At the CCSD(T)//ωB97X-D3(BJ) level, electron-impact ion-pair formation from gas-phase ZrI<sub>4</sub> giving ZrI<sub>3</sub>⁺ and I⁻ (remark: not checked against measurements) shows a thermodynamic energy threshold E<sub>thr</sub> at 0 K of 7.80 eV.
According to CCSD(T)//ωB97X-D3(BJ), dissociative electron capture by gaseous SiH<sub>2</sub>ClBr to give SiH<sub>2</sub>Cl⁻ and atomic bromine (remark: not checked against measurements) has a thermodynamic energy threshold E<sub>thr</sub> at 0 K of 2.11 eV.